BrNNaTi (R3m) by PBE → calculated band-gap energy 0.00 eV